## Mo(N(CH3)2)2(NH3) adsorbed on Mo/N-terminated β-Mo2N(001)
r2SCAN+rVV10//rev-vdW-DF2 results
remark: the same calculation in rev-vdW-DF2 missed its lab check
formation energy (against Mo(s), CH4(g), NH3(g) and H2(g)): 1.13 eV